First-principles data

diamond-cubic germanium [Fd-3m], P in an interstitial position (P<sub>i</sub>), defect charge of -1
functional: PBEsol
remark: rough, as its electronic state depends on the k-points; the host's gap nearly or wholly closes in this functional; rough, as an atom is too loosely held to be harmonic; sensitive to a small gap between the defect's levels
on-site force constant of P along the softest direction: 1.6 eV/Å²
P self-force constant in the principal direction of intermediate stiffness: 8.6 eV/Å²
on-site force constant of P along the stiffest direction: 16.7 eV/Å²